{"compound": "Y2CoTi2N5", "space_group": "C2/m, no. 12", "method": "r2SCAN", "net magnetic moment μ [Bohr magnetons per atom]": 0.20}
{"compound": "LaHfNbO5", "space_group": "P42/m", "method": "r2SCAN", "net magnetic moment μ [Bohr magnetons per atom]": 0.00}
{"compound": "NdZr3Ta2", "space_group": "P4/nmm, no. 129", "method": "r2SCAN", "remark": "4f moments left out", "net magnetic moment μ [Bohr magnetons per atom]": 0.00}
{"compound": "BiMoO3", "space_group": "R3c, no. 161", "method": "r2SCAN+U", "net magnetic moment μ [Bohr magnetons per atom]": 0.00}